Calculated properties

r²SCAN run on TaVMn4 in #216 finished: average Ta Bader charge = 0.66 e, average V Bader charge = 0.83 e, average Mn Bader charge = -0.37 e
r2SCAN+rVV10 run on TlHfS2Cl in #11 finished: average Tl Bader charge = 0.71 e, average Hf Bader charge = 2.29 e, average S Bader charge = -1.16 e, average Cl Bader charge = -0.68 e
r2SCAN+rVV10 run on C14H12N2O6Zn in #15 finished: average N Bader charge = -0.50 e, average H Bader charge = 0.28 e, average Zn Bader charge = 1.41 e, average C Bader charge = 0.28 e, average O Bader charge = -1.27 e
r²SCAN run on MgZrIn2 in P4/mmm finished: average Mg Bader charge = 1.48 e, average Zr Bader charge = 0.82 e, average In Bader charge = -1.15 e